Computed values

Compound, Space group, Method, Result
Sr3Pd8Au, R-3m, r²SCAN, DOS at EF with SOC 0.57 per eV per atom
PaPoO, P4/nmm, r²SCAN+rVV10, DOS at EF with SOC 0.74 per eV per atom
Hf3Mn3Ge2Si, P-62m, r²SCAN, DOS at EF with SOC 0.37 per eV per atom
Pt2InGe, Pmmn, r²SCAN, DOS at EF with SOC 0.34 per eV per atom
Hf2Cu3, I4/mmm, r²SCAN, DOS at EF with SOC 0.51 per eV per atom; cohesive energy with SOC 4.87 eV/atom
Sc6FeSb2, P-62m, r²SCAN, DOS at EF with SOC 0.65 per eV per atom
Hf6IrSb2, P-62m, r²SCAN, DOS at EF with SOC 0.50 per eV per atom
LaPdAgAu, R3m, r²SCAN, DOS at EF with SOC 0.39 per eV per atom
Ca3Au4Al7, C2/m, r²SCAN, DOS at EF with SOC 0.35 per eV per atom
La2TaMoN5, P2_1, r²SCAN, DOS at EF with SOC 0.11 per eV per atom
VPt6In, P4/mmm, r²SCAN, DOS at EF with SOC 0.60 per eV per atom
CuZnSb, F-43m, r²SCAN, DOS at EF with SOC 0.26 per eV per atom
Cu3Mn3Te8, R-3m, r²SCAN, DOS at EF with SOC 0.53 per eV per atom
Sr2MgPt, Cmcm, r²SCAN, DOS at EF with SOC 0.65 per eV per atom
Th7Co3, P6_3mc, r²SCAN, DOS at EF with SOC 1.11 per eV per atom
Hf2VIn, P4/mmm, r²SCAN, DOS at EF with SOC 0.51 per eV per atom